Calculated properties

Formula; Symmetry; Case; Theory; Remark; Result
the gas-phase ligand exchange MoO2(acac)2 + SiH2Cl2 → MoO2(acac)Cl + SiH2ClOC(CH3)(CHC(CH3)(O)); -; acac: acetylacetonate; r2SCAN-D4//ωB97X-D3(BJ); "not checked against measurements; part of the path wasn't followed, so the barrier may be higher"; enthalpic barrier at 298 K from infinitely separated reactants along the singlet reaction path 81.0 kJ mol⁻¹
amorphous InGaO_x (In/Ga = 1/1); -; "In atom (neighbours O at 2.18, 2.19, 2.22, 2.23 and 2.37 Å; H at 1.76 Å; nearest metal Ga at 3.11 Å; 1.76 Å from the defect) at interstitial H (charge -1; as H on metal; nearest metals In at 1.8 Å, Ga at 2.9 Å, Ga at 3.0 Å, Ga at 3.2 Å and Ga at 3.3 Å)"; DFT (r2SCAN); "such values missed their lab check, which had only other elements; a learned potential made the glass; usually not the lowest form at this charge"; "¹¹⁵In quadrupolar coupling constant C_Q -331 MHz; η_Q 0.47"
the aqueous equilibrium [Ru(C2H4NO2)(H2O)4]⁺ + C2H4NO2⁻ ⇌ [Ru(C2H4NO2)2(H2O)2] + 2 H2O; -; ligand, in any protonation state: glycinate; ωB97M-V/SMD//B3LYP-D4 with 12 explicit outer waters; "this method missed its lab check; the method's mean absolute error on like measurements is 2.5 log units"; "log10 of the association constant at 25 °C 11.5; standard Gibbs free energy of reaction at 25 °C -65.6 kJ mol⁻¹"
m-zirconia; -; fluorine–gallium defect pair (F_i–Ga_Zr), charge -1, spin 1/2, about C1 symmetry, nucleus: O with 1 O at 2.07 Å and 3 Zr at 2.09 to 2.17 Å, 2.07 Å from the atom with the most spin; PBEsol on HSE06 geometries; this charge is never the stable one; "isotropic ¹⁷O HFCC -35.1 MHz; anisotropic ¹⁷O hyperfine coupling constant b (A∥ = a + 2b) -57.1 MHz; ¹⁷O quadrupolar coupling constant C_Q -3.95 MHz; spin-up minus spin-down electron count in the atom's Voronoi cell 0.356 electrons"
wurtzite Zn0.67Mg0.33O with Be on 4.17% of the cation sites; -; stress-free, one quasi-random Zn30Mg16Be2O48 cell; hybrid DFT (HSE06); not checked against measurements; open-circuit longitudinal sound velocity along the c axis 6.96 km/s
C on O's site near the interface of amorphous SiO2 on amorphous InGaZnO4; -; 6.4 Å into the amorphous InGaZnO4 from interface 2; HISS; "one site in one model; shallow levels aren't counted; includes a wider rearrangement of the stack; its depth differs with its charge"; "stable charge state at the VBM of amorphous InGaZnO4 6 e; q(E_F = E_CBM), a-InGaZnO4 4 e"
trigonal divanadium nitride (V2N); No. 162; migration of the oxygen interstitial; r2SCAN+rVV10 on rescaled r2SCAN geometries; not checked against measurements; "E_m in the (001) plane (w/o ZPE) 1.58 eV; migration energy E_m within the (001) plane including r2SCAN ZPE 1.55 eV"
CsCl-type RuAl bicrystal with Ti-for-Ru substitution at its Σ5 (210)[001] symmetric tilt boundary; -; solute concentration per unit boundary area: 0.84 nm⁻²; DFT (r2SCAN); -; "minimum Ti-Ru distance 2.47 Å; minimum Ti-Al distance 2.60 Å; solute-induced expansion normal to the boundary (relative to the clean boundary) -0.01 Å"
gaseous Hf2(C8H14NO2)2(OiPr)6 in the saturated vapor over solid Hf2(C8H14NO2)2(OiPr)6 (C8H14NO2 has SMILES COCCN=C(C)C=C(C)[O-]); -; hypothetical molecular crystal isostructural with the Zr analogue, space group P-1, 1 f.u. per primitive cell; PBE0-D4//rev-vdW-DF2; "the same calculation in rev-vdW-DF2 missed its lab check on differences between like compounds; melting and decomposition are ignored; this method overstates metal-organics' vapor pressures, on average over tenfold"; vapour-phase mole fraction at the temperature where the vapour pressure reaches 1 Torr 0.34
Ti2AlN; P63/mmc; Li on Ti's site; optB86b-vdW on r2SCAN geometries; not checked against measurements; defect formation energy of dissolved Li, chemical potentials fixed by bulk Li and bulk Ti 1.83 eV
isolated Pt atom adsorbed at the B-type ledge of Al(111) (triangular microfacet geometry); -; -; transition-state theory on r2SCAN+rVV10; "this method missed its lab check on barriers; the adatom is metastable, as it's lower once it enters or rearranges the surface; the prefactor is assumed, and may be tenfold off"; "on-terrace surface-diffusion hopping rate per path at 25 °C 2.4e+10 s⁻¹; on-terrace surface-diffusion hopping rate per path at 100 °C 5.9e+10 s⁻¹"
crystalline InGaZnO4 (R3m) at a substitutional Tl doping level of 3.1×10²¹/cm³ (Zn-site fraction 25%); -; crystal with separate Ga and Zn layers, neutral dopants in a periodic supercell, undoped r2SCAN lattice parameters, without SOC; TASK on r2SCAN geometries; "not checked against measurements; its carriers are neither clearly free nor bound"; "total spin moment per impurity 0.50 μB; Tl local moment 0.17 μB; moment carried by the atoms neighbouring thallium 0.23 μB"
cubic tantalum carbide (TaC); No. 225; rhodium diffusion by exchange with a vacancy, on the Ta sublattice, in a pair with one Ta vacancy; DFT (r2SCAN); "not checked against measurements; activation energies built on it missed their lab check"; "E_m (3D) 4.63 eV; energy of the highest solute–vacancy exchange transition state above the lowest-energy solute–vacancy pair 2.23 eV"
antipolar Pbca HfO2 (210) slab in vacuum (8 cation layers); -; indices for (a, b, c) = (10.0, 5.2, 5.0) Å, 6 H2O(ads) per 73 Å² on each side; r2SCAN+rVV10; not checked against measurements; "bulk-referenced out-of-plane strain between cation planes 1 and 2 (labeled from the surface, two-face average) 2.5 %; bulk-referenced out-of-plane strain between cation planes 2 and 3 (labeled from the surface, two-face average) -1.4 %; bulk-referenced out-of-plane strain between cation planes 3 and 4 (labeled from the surface, two-face average) 1.4 %; bulk-referenced out-of-plane strain between cation planes 4 and 5 (labeled from the surface, two-face average) -0.6 %"
prereaction complex for the ligand exchange CoCl2(g) + Si2H6(g) → CoHCl(g) + SiH3SiH2Cl(g); -; S = 3/2; PBE0-D3(BJ)//ωB97X-D3(BJ); not checked against measurements; enthalpy relative to the separated reactants at 298 K -44.0 kJ mol⁻¹
heavily germanium-doped BP (F-43m, 1.3×10²¹ dopant atoms/cm³ on 3.12% of the phosphorus sites); -; neutral dopants in a periodic supercell, undoped r2SCAN lattice parameters, without SOC; TASK on r2SCAN geometries; not checked against measurements; "Fermi-surface band velocity as a fraction of the undoped band's, corrected for folding by the dopant superlattice 0.97; spectral weight retained by the unfolded band at E_F 87 %; Ge character of the band at the Fermi surface 6.8 %; projected weight of the undoped band on the atom to be replaced, at the Fermi surface 1.8 %"
C absorbed interstitially beneath the Ni-terminated (100) surface of δ-phase Ni2Si; -; with b < a < c, C loading of 1.9 atoms/nm², energetically preferred site 2.15 to 4.3 Å deep; rev-vdW-DF2; "this method missed its lab check on pure metals; the clean slab may be magnetic"; C absorption energy relative to CH4(g) − 2 H2(g) (negative if exothermic) 3.68 eV
non-crystalline GeS2; -; one triplet O2 molecule, at one supercell's bottleneck, with a closest O–S contact of 2.94 Å and its centre 2.42 Å from the nearest atom of the empty host; r2SCAN on r2SCAN+rVV10 geometries; "not checked against measurements; a learned potential made the glass; the search can miss sites where the gas takes an electron or reacts; the top is approximate, as no saddle converged"; "activation energy of permeability (peak of the lowest-barrier path across the glass, gas-phase reference) 0.57 eV; activation energy for diffusion, from the most stable site to the top of the easiest path through the glass 0.62 eV"
amorphous In-Ga-Zn oxide (In:Ga:Zn = 2:1:3); -; "O atom (bonded to 4 In; 2.90 Å from the defect) at interstitial H (charge -1; as H on metal; nearest metals Zn at 1.7 Å, In at 1.8 Å, Zn at 2.7 Å, Zn at 2.8 Å and Zn at 3.0 Å)"; DFT (r2SCAN); "not checked against measurements; a learned potential made the glass; usually not the lowest form at this charge; includes a lasting rearrangement of the glass; without the cell's charged background, about 0.2 eV higher per unit of positive charge; with the core hole its sign may differ"; "initial-state oxygen 1s core-electron binding energy minus its mean value in the film without defects -0.25 eV; initial-state O 1s core-level binding energy shift relative to the same atom in the defect-free structure 0.13 eV"
fluorinated wurtzite ZnO(10-10), with 11.9 F per nm²; -; ligand transfer F* + CF3COOH → CF3COO* + HF, which hands CF3COO to a top Zn atom (originally bonded to 4 F and 1 O), 1.34 nm² cell; rev-vdW-DF2//r2SCAN+rVV10; "not checked against measurements; the surface is metastable, as it has a lower form"; "E_ads before reaction (negative = bound) -0.80 eV; E(adsorbed products) − E(separated reactants) -0.50 eV; ΔE (separated reactants → separated products, most stable surface structure found) -0.12 eV"
the aqueous cleavage of the Ta-O bond of TaO(OH)2-OTaO(OH)2 (a cluster model of Ta2O5) by F⁻; -; no further explicit waters, etchant at 1 mol/L, a path on which the metal first binds the new group; LC-ωPBE-D3(BJ)/SMD//B3LYP-D4; "this method missed its lab check; includes the metal's uptake of water; the metal may hold too few waters; with so few waters the separated reactants lie too high, so the etchant seems too reactive; forms with a further bridge, which can be much lower, were left out"; "ΔG of the reactant complex vs. separated reactants (25 °C) -47.1 kJ mol⁻¹; Gibbs free energy change at 25 °C from the separated reactants to transition state 1 (Ta-F bond-forming step) -33.8 kJ mol⁻¹; ΔG(separated reactants → intermediate) at 25 °C, with the bond still intact and a new ligand other than water on the metal -113.8 kJ mol⁻¹; G_rel(TS2) at 25 °C (Ta–O bond rupture, isolated reactants = 0) -30.7 kJ mol⁻¹; relative Gibbs energy of the post-reaction complex (25 °C, separated reactants as zero) -32.9 kJ mol⁻¹"
gaseous P(NHMe)3; -; name: tris(methylamino)phosphine; ωB97X-D3(BJ); -; energy of zero-point vibrations 4.537 eV
O-vacancy center plus extra F in the near-interface region of the Si4O5N2/Si(001) structure; -; in the amorphous Si4O5N2, 4.7 Å away from interface 1; HISS; "one site in one model; its depth differs with its charge; the same calculation in HSE06 missed its lab check"; trap energy E_T − E_V for the +1/0 transition, referenced to the Si valence band 0.83 eV
H_i in the SiO2/Si(001) interface region under +1.5% biaxial strain; -; 1.2 Å inside a-SiO2 from interface 1, coordinated by 1 Si (q = +1) or 1 H (q = -1); hybrid DFT (HSE06); "one site in one model; one charge is only metastable; includes a wider rearrangement of the stack; its rebonding leaves an atom further out short of a bond; the defect moves or rebonds away from this site; not converged with the cell's size; its depth differs with its charge; this method missed its lab check"; "trap energy E_T − E_V for the +1/-1 transition, referenced to the Si valence band 1.00 eV; separation of the Si conduction-band bottom from the +1/-1 charge-state transition level, E_CBM − ε -0.12 eV; E(+1/-1) − E_V, with E_V of amorphous SiO2 4.59 eV; conduction band minimum of amorphous SiO2 minus the (+1/-1) charge transition level 2.88 eV"
N diffusion toward the bulk at the Si-terminated (111) surface of C54 TiSi2; -; axes a < b < c, 1.5 N atoms/nm², from its most stable site up to 2.15 Å deep to that 2.15 to 4.3 Å deep; BEEF-vdW on rescaled rev-vdW-DF2 geometries; "not checked against measurements; the clean surface is partly reconstructed; not the effective barrier, as the route passes a lower minimum that would trap the atom"; transition-state energy relative to the initial state, excluding zero-point energy 1.43 eV
the reaction AlH2* + CuI* → AlH2I* + Cu* on Al/Cu-terminated η2-CuAl(001) (axes b < c < a); -; -; harmonic transition-state theory on optB88-vdW//rev-vdW-DF2; "the same calculation in rev-vdW-DF2 missed its lab check on barriers; the saddle is only one stage's, and another may be higher; DFT didn't follow the whole path"; "log10 of the forward rate constant in s⁻¹ at 200 °C, per site at unit coverages 7.2; log10 of the forward rate constant in s⁻¹ at 300 °C, per site at unit coverages 8.0; log10 of the forward rate constant in s⁻¹ at 400 °C, per site at unit coverages 8.7; log10 of the site-normalized backward rate constant in s⁻¹ at unit coverages, 300 °C 11.6"
polar orthorhombic (Pca21) HfO2 with La on 6.25% of the cation sites and compensating vacancies on 1.56% of the O sites; -; (111) film at 0% biaxial strain, one quasi-random Hf30La2O63 cell, uniform polarization reversal with the polar and spacer layers swapping roles; r2SCAN+rVV10; -; "mean distance moved by the anions relative to the cations 0.522 Å; average dynamical charge per anion along the switching path -1.94 e"
amorphous InZnO_x (In/Zn = 1/5); -; "O atom (bonded to 1 In and 3 Zn; 3.89 Å from the defect) at interstitial H (charge -1; as H on metal; nearest metals Zn at 1.7 Å, Zn at 1.7 Å, Zn at 2.9 Å, Zn at 3.1 Å and Zn at 3.2 Å)"; LAK on r2SCAN geometries; "such values missed their lab check; a learned potential made the glass; usually not the lowest form at this charge"; ¹⁷O quadrupole coupling constant (C_Q) 2.34 MHz
otherwise clean 2×2 reconstruction of the InP(111)A face; -; reaction CH3* → CH3(g) (desorption of a radical) at a surface In atom, with a bare neighbouring P atom, 1.80 nm² surface cell; RPBE//r2SCAN+rVV10; not checked against measurements; energy of desorption 0.93 eV
wurtzite gallium nitride; -; vacancy–germanium defect pair (V_N–Ge_Ga), spin-polarized, total moment 0 μB at charge state +2 and 1 μB at charge state +1, not the lowest-energy structure but a metastable one at charge state +1; hybrid DFT (HSE06); "the pair isn't bound at some charges; such values missed their lab check"; "lattice relaxation energy in charge state +2, starting from the relaxed structure of charge state +1 0.75 eV; electron–phonon coupling strength (Huang–Rhys factor) in charge state +2, from the geometry of charge state +1 33; effective phonon energy ħΩ in charge state +2, along the +2/+1 configuration coordinate 20 meV; lattice relaxation energy in charge state +1, starting from the relaxed structure of charge state +2 0.77 eV; electron–phonon coupling strength (Huang–Rhys factor) in charge state +1, from the geometry of charge state +2 32; effective phonon energy ħΩ in charge state +1, along the +2/+1 configuration coordinate 21 meV"
protonolysis reaction In(OH)2F(g) + H2O(g) → In(OH)3(g) + HF(g); -; -; collision-limit rate theory on r2SCAN-D4//ωB97X-D3(BJ); "the same calculation in ωB97M-V missed its lab check on rates; no saddle was found, and the real rate may be far lower"; "log10 rate constant (upper bound, cm3 molecule-1 s-1, 100 °C, high-P limit) -14.6; log10 rate constant (upper bound, cm3 molecule-1 s-1, 200 °C, high-P limit) -13.5; log10 rate constant (upper bound, cm3 molecule-1 s-1, 300 °C, high-P limit) -12.8; log10 rate constant (upper bound, cm3 molecule-1 s-1, 400 °C, high-P limit) -12.3"
protonolysis reaction Ti(OH)Cl3(g) + H2O(g) → Ti(OH)2Cl2(g) + HCl(g); -; -; CCSD(T)//ωB97X-D3(BJ); "the same calculation in ωB97M-V missed its lab check on activation energies; its basis overbinds saddles with such heavy atoms, so the barrier is probably too low"; enthalpic barrier at 298 K from infinitely separated reactants along the singlet reaction path 37.8 kJ mol⁻¹